First-principles data

PBEsol gives the band of the bend of OH bonded to In and Zr (the lower in wavenumber of 2 such; one mode per cell) at the reacting site before the step O-ZrCl3* + H2O → O-ZrCl2(OH)* + HCl (earlier: ZrCl4 binds at O-H and loses Cl as HCl) on amorphous InGaZnO4 surface carrying 6.9 × 10¹⁴ OH/cm² (1.2 nm² per periodic cell) (remark: not checked against measurements; one small patch, and a learned potential made the glass; other bonds also changed, which the equation doesn't show; rough, from few k-points) an IR intensity per cell summed over both in-plane directions of 89 km/mol. HISS gives an O vacancy with added F near the interface of Al2O3 on In-terminated InP(001) (0.1 Å into the amorphous Al2O3 from interface 1, the upper cation-terminated (001) face of InP against Al2O3) (remark: one site in one model; one charge is only metastable; includes a wider rearrangement of the stack; the same calculation in HSE06 missed its lab check) a thermodynamic charge transition level ε(+1/0) referenced to the InP valence band maximum of 2.00 eV and a thermodynamic charge transition level ε(0/-1) referenced to the InP valence band maximum of 2.12 eV. r2SCAN + transition-state theory with a kT/h prefactor gives a regular O atom near the interface of SiO2 on 4H-SiC(1-100) (1.1 Å into the amorphous SiO2 from interface 1, total charge +1, reaction: H in a bond of the channel → H on the interface's O) (remark: one path at one site in one model; not checked against measurements) a log10(kf/s⁻¹) with zero-point energy correction at 125 °C of -0.8, a log10(kf/s⁻¹) with zero-point energy correction at 400 °C of 5.0, a log10 of the ZPE-corrected reverse rate constant in s⁻¹ at 125 °C of -9.8 and a log10 of the ZPE-corrected reverse rate constant in s⁻¹ at 400 °C of -0.3. r2SCAN+rVV10 predicts that the ligand transfer Cl* + H(Me2amd) → Me2amd* + HCl (Me2amd = N,N'-dimethylacetamidinate), which hands Me2amd to a top Co atom (originally bonded to 5 Cl) on (10-14) CoCl2 (1.49 nm² slab cell) (remark: not checked against measurements; the product has a lower form) has a reaction energy from the separated reactants to the separated products of 0.73 eV and an energy of the desorbed gaseous product relative to its adsorbed state of 0.56 eV. DD-PBE0 on HSE06 geometries gives Cr at the Al position in alpha-Al2O3 (R-3c) (charge -2, spin 5/2, about C3 symmetry, nucleus: O with 4 Al at 1.86 to 1.98 Å, 2.99 Å from the atom with the most spin, mean of 3 alike) an isotropic hyperfine parameter a for ¹⁷O of -4.28 MHz, a ¹⁷O anisotropic hfi parameter (A∥ − a)/2 of -0.74 MHz, a ¹⁷O nuclear quadrupole coupling e²Qq/h of 2.27 MHz and a spin-up minus spin-down electron count in the atom's Voronoi cell of 0.029 electrons. r²SCAN gives an O atom (bonded to 2 In and 2 Zn; 2.86 Å from the defect) at an O vacancy (charge 0; the missing O was bonded to 2 In, 1 Ga and 1 Zn; nearest metals Ga at 1.6 Å, In at 1.9 Å, Zn at 2.3 Å, In at 2.7 Å and Ga at 3.0 Å) in amorphous In-Ga-Zn oxide (In:Ga:Zn = 1:1:2) (remark: not checked against measurements; a learned potential made the glass; includes a lasting rearrangement of the glass; with the core hole its sign may differ) an initial-state O 1s core-level binding energy shift relative to the O average in the defect-free film of -0.15 eV and a ΔEB(O 1s, initial state) with respect to the same site in the defect-free cell of 0.04 eV. HSEsol predicts that an As-on-B antisite defect next to an As-on-B antisite defect in zincblende BAs (ground-state structure at each charge state q) (remark: the spin is unsure; the pair may not be bound; not checked against measurements) has a (2+/+) double donor level above the valence band of 0.71 eV, a pressure coefficient of the energy separation from the VBM up to the (+2/+1) level of -8 meV/GPa and a rate of change with pressure of EC − ET for the (+2/+1) level of 2 meV/GPa. HSE06 predicts that O-deficient site (V_O) with 2 H added, close to the a-La2O3/a-HfO2 interface (0.5 Å deep in a-HfO2, measured from interface 1) (remark: one site in one model) has a net spin moment of the cell at charge -1 of 1 μB and a Hirshfeld spin moment of the La atom carrying the most spin, charge state -1 of 0.22 μB. ωB97M-V/SMD//B3LYP-D4 gives HF-induced splitting of Zr(OH)3-OZr(OH)3 (ZrO2 model cluster) at its Zr–O bond under aqueous conditions (4 extra explicit H2O, [etchant] = 1 M, incoming ligand coordinates to the metal first) (remark: this method missed its lab check; includes the metal's uptake of water; the metal may hold too few waters; forms with a further bridge, which can be much lower, were left out) an Eel(reactant complex) − Eel(separated reactants) of -166.4 kJ mol⁻¹, an electronic energy of the first transition state (Zr-F bond formation) relative to the separated reactants of -148.6 kJ mol⁻¹, a ΔE_elec of Int1 (incoming non-aqua ligand coordinated to the metal, bond not yet cleaved) relative to infinitely separated reactants of -212.0 kJ mol⁻¹, a ΔE_elec of transition state TS2 (2-fold H transfer) vs. separated reactants of -161.1 kJ mol⁻¹, an Eel(INT2) − Eel(separated reactants) with the bond intact and a new non-H2O ligand on the metal of -217.1 kJ mol⁻¹ and an electronic energy of the third transition state (2 hydrogen transfers) with respect to the isolated reactants of -151.4 kJ mol⁻¹. r2SCAN+rVV10 predicts that the reaction P-O + HBr → P-Br + H-O of one molecule with one P-O bond in P-doped silica glass (PSG, atomic P/Si = 1/8, Si32P4O74 supercell) (at one 1.58 Å bond picked for a low transition state and for a low product, with the attacked P bonded to 4 O, and the leaving O to 1 P and 1 Si at an angle of 143° to the bond, with the molecule beside it, before it reacts) (remark: the glass is a bond-switching model) has an interatomic distance from the attacked P center to the leaving-group O of 1.56 Å, a P(attacked)–Br(molecule) distance of 3.67 Å, a separation between the incoming molecule's Br and the transferred H of 1.58 Å and an interatomic distance between the departing O and the migrating H of 3.42 Å. optB88-vdW//rev-vdW-DF2 gives Rh(hfac)(CO)2 adsorbed on Rh(211) precovered with 10.1 H per nm² (1.78 nm² cell, hfac: hexafluoroacetylacetonate) (remark: the same calculation in rev-vdW-DF2 missed its lab check on clean surfaces; it binds differently on the clean surface) a shift in adsorption energy vs. the clean surface (positive if weaker) of 1.15 eV. PBEsol predicts that the germanium impurity atom on the (111) facet of Cu (Fm-3m) (Ge_ad attached to the A step, unreconstructed (557) vicinal with 12.4 Å wide terraces, step coverage 1 Ge per 7.6 Å) has a height h above the ideal (unrelaxed) step edge of -0.12 Å, a lateral offset from the unrelaxed step edge toward the lower terrace of 2.05 Å and a closest Ge-Cu contact of 2.44 Å. r2SCAN molecular dynamics predicts that one impact of a neutral 5 eV Cl atom on clean monoclinic HfO2(-111) surface (incidence along the surface normal, lateral distance 0.80 Å to the O atom 1.2 Å below the top and 1.59 Å to the Hf atom 1.2 Å below the top, slab temperature 0 K) (remark: the total energy wasn't well conserved; one trajectory, not a mean) has a kinetic energy of all atoms neither sputtered nor reflected at the end of the run (440 fs) of 2.12 eV, a final potential energy gain after 440 fs of 1.20 eV and an E_diss (damping into the surrounding solid, end of the 440 fs run) of 1.77 eV. PBEsol ΔSCF on r2SCAN+rVV10 geometries predicts that a C atom (in C10H28GeO2SbSi2; bonded to 2 H, O and C; one of 2 alike) of the adsorbed product of the step O-Ge(OEt)3* + Sb(SiMe3)3 → O-Ge(OEt)2(Sb(SiMe3)2)* + SiMe3(OEt) (earlier: Ge(OEt)4 binds at O-H and loses OEt as EtOH) on α-cristobalite SiO2(101) with 4.9 single silanols per nm² (coverage 0.61 per nm²) (remark: its lab check passed, but had no case like this; the product may have lower forms; less sure, as electrons probably drifted into a level that the hole pulls down) has an EB(C 1s) (adsorbate-free surface E_vac = 0, calibrated to one experimental line) of 291.93 eV. HSE06 predicts that Ga on As's site near the interface of pseudomorphic In0.5Ga0.5As on InP(001) (3.8 Å into the In0.5Ga0.5As from interface 1, at a site bonded to 2 Ga + 2 In) (remark: one site in one model; one charge is only metastable; this method missed its lab check; includes rebonding) has a vertical CTL from q = +1 to q = 0 with respect to the In0.5Ga0.5As VBM of 0.16 eV, a reorganisation energy released in charge state 0 after vertical charge transition from +1 of 0.21 eV and a ΔQ = (Σ mi ΔR_i²)^½ between charge states +1 and 0 of 5.4 amu^½ Å. r2SCAN+rVV10//rev-vdW-DF2 gives the reaction Si3H8* + F* → SiH3SiH2SiH2* + HF* on Si-terminated PtSi(011) (axes b < a < c) precovered with 5.1 F per nm² (1.58 nm² cell) (remark: the same calculation in rev-vdW-DF2 missed its lab check on clean surfaces' barriers; the clean surface's value is doubtful) a transition-state energy relative to that on the clean surface, both referenced to the gas phase of 1.33 eV. PBEsol gives randomly distributed substitutional Sn on Al sites in NiAl (Pm-3m) (11.8 defects per 100 lattice sites, i.e. 24% of the Al sublattice) a N(EF) of 0.34 states/(eV atom). HSE06 gives Fe on Si's site in 3C-SiC (F-43m) (net spin 4 μB at charge 0 and 5 μB at charge -1) (remark: such energies were too low in their lab check) a vertical emission energy for recombination of a conduction band electron with the defect in charge state 0 of 0.97 eV, a vertical photoionization energy for electron emission from charge state -1 of 1.53 eV, a classical (Franck-Condon) emission energy for radiative hole capture at charge -1 of 0.69 eV and a vertical absorption energy for exciting a valence band electron to the defect at charge 0 of 1.26 eV. r2SCAN+rVV10 gives a 2-atom Mg cluster on Ru(0001) (lowest form found, unreacted with the surface) (remark: this method missed its lab check) a formation energy per atom with respect to bulk metal of -0.83 eV and a cluster binding energy per atom with respect to atoms in vacuum (> 0 if bound) of 2.65 eV. r2SCAN+rVV10 with HSE06 band edges gives interstitial Na in Ge4SeS3 (P-1) (an ordered alloy, with the pure elements as reservoirs) (remark: a lower state may be missing; not checked against measurements) a formation energy (EF = Eg/2) of -0.01 eV and a favored charge state for the Fermi level at the gap center of 1 e. rev-vdW-DF2 gives I atom transfer from adsorbed SiI3CH3 to the Si-terminated Mo5Si3(110) surface, leaving SiI2CH3* (remark: this method missed its lab check; DFT didn't follow the whole path) a forward activation barrier from the adsorbed reactant of 0.14 eV and a transition-state energy referenced to the vapor-phase reactant of -0.72 eV. RPBE ΔSCF on r2SCAN+rVV10 geometries predicts that a C atom (in CH3O3S, which has no bond to the surface; bonded to 3 H and S) of reacted MeSO3H (split into CH3O3S (with no bond to the surface) and H (on N)) on TiN(111) slab capped by a complete layer of NH in place of the next N plane (at a coverage of 1.08/nm²) (remark: its lab check passed, but had no case like this; an idealized termination; other products may be lower; the hole is probably overscreened in this small cell; a charge-transfer final state, so the main line may lie higher) has a C 1s core-level binding energy (CLBE, Fermi-level reference, aligned to one measured peak) of 285.98 eV. RPBE//r2SCAN+rVV10 predicts that the etch step (*N)(*O)2Si(NH2) + HF(g) + HF(g) → (*O)2SiF(NH2) + *NH + HF(g) (HF breaking the Si-N back bond, with a second HF as the proton's relay) on Si2N2O (amorphous, surface groups per nm²: 1.7 NH2, 3.4 OH, 3.4 NH) (reacting Si: initial d(Si-O) = 1.63, 1.64 Å, d(Si-N) = 1.71, 1.72 Å, 1.72 Å bond broken, 1.18 nm² supercell) (remark: not checked against measurements; its edge-sharing tetrahedra may be unusually reactive; one patch of a glass that a learned potential made; one site of one small amorphous model; the surface is metastable, as it has a lower form) has a reaction energy from separated reactants to separated products of -0.07 eV, an energy change on forming the adsorbed products from the separated reactants of -0.05 eV and an energy required to desorb the volatile reaction product of -0.02 eV. r²SCAN predicts that Al on Sc's site next to a vacancy of O in cubic Sc2O3 (Ia-3) (in its lowest form at each charge) (remark: its two charges lie on unlike sites or axes; not checked against measurements) has a (2+/+) double donor level above the valence band of 3.01 eV, a pressure coefficient of the energy separation from the VBM up to the (+2/+1) level of -13 meV/GPa and a rate of change with pressure of EC − ET for the (+2/+1) level of 21 meV/GPa. DD-PBE0 on r2SCAN geometries predicts that an added Ni atom in a-Si2N2O (cell average, taking the minimum-energy configuration from each cell) (remark: not checked against measurements; a learned potential made the glass; the guest binds to a flaw of the glass in some cells) has a (2+/+) double donor level above the valence band of 1.74 eV and a (+/0) donor level above the valence band of 3.00 eV. TASK gives a Ga vacancy near the interface of Al2SiO5 on GaN(0001) (6.1 Å into the GaN from interface 1, the Ga face, (0001), of GaN against Al2SiO5, at a site bonded to 4 N) (remark: one site in one model; the defect moves or rebonds away from this site; not converged with the cell's size; the same calculation in HSE06 missed its lab check) a thermodynamic charge transition level ε(+3/0) referenced to the GaN valence band maximum of 0.17 eV. ωB97M-V/SMD//B3LYP-D4 gives HF-induced splitting of GeH2(OH)-SeGeH3 (GeSe model cluster) at its Ge–Se bond under aqueous conditions (3 added explicit waters, c(etchant) = 1 mol/L, along the associative path) (remark: this method missed its lab check) a Δ‡G at 25 °C (greatest increase from the reactants or any preceding local minimum) of 65.4 kJ mol⁻¹, a log10 of the Eyring rate constant per bond (s⁻¹) at 25 °C and 1 M etchant of 1.3 and a log k2 (Eyring, per bond, k2 in M⁻¹ s⁻¹, 25 °C, infinite dilution) of 1.3. r2SCAN+rVV10 predicts that an O vacancy close to the interface of a HfO2/SiO2 gate stack on Si0.75Ge0.25(001) biaxially strained to match Si (2.6 Å into the amorphous SiO2 from interface 1, the upper (001) face of Si0.75Ge0.25 against SiO2, total charge 0, reaction: among the atoms of Si-Si + H2O, a step that breaks Si-H and O-H and forms Si-H and O-H) (remark: one path at one site in one model; not checked against measurements) has a ΔE_rxn of 0.02 eV. dielectric-dependent r2SCAN hybrid on r2SCAN geometries predicts that Ar_i at the core of the undissociated 60° dislocation in Si (Fd-3m) (Burgers vector 1/2⟨110⟩, line along ⟨110⟩, glide plane (111), core structure: glide set, with a 5/7 ring and its core atoms paired along the line, one defect per 15.4 Å of line) (remark: the same calculation in r2SCAN missed its lab check) has an Eb to the dislocation (q = 0, Eb > 0 attractive) of 4.94 eV. DD-RSH-CAM predicts that Bi at the P position in cubic AlP (remark: spin-orbit coupling matters here, and is left out) has a (+/0) donor level above the valence band of 0.36 eV and a (+/0) donor level below the conduction band of 2.13 eV. r²SCAN predicts that O-vacancy defect near the interface of an amorphous Hf0.5Zr0.5O2 film on amorphous SiO2 (1.2 Å into the amorphous Hf0.5Zr0.5O2 from interface 1, total charge 0, reaction: the O vacancy + H2 → 2 H on its cations) (remark: one path at one site in one model; the H2 is bound to the site; not checked against measurements) has an apparent activation energy relative to the separated neutral site and gas-phase H2 of 0.59 eV and an EFS − E(site⁰) − E(H2, gas) of -1.31 eV. PBEsol predicts that polar o-HfO2 with 3.12% of the cations replaced by Be and 1.56% of the O sites left vacant as compensation (Hf31BeO63 SQS (one configuration), (001) film strained biaxially by -2%, collective polarization reversal, o-t-o path) (remark: the same calculation in r2SCAN+rVV10 missed its lab check; the tetragonal structure is distorted; real films switch at far lower fields) has an Ec (intrinsic, max. path slope, forward) of 14.6 MV/cm and an intrinsic coercive field from max. dE/dP along the path, backward switching of 12.9 MV/cm.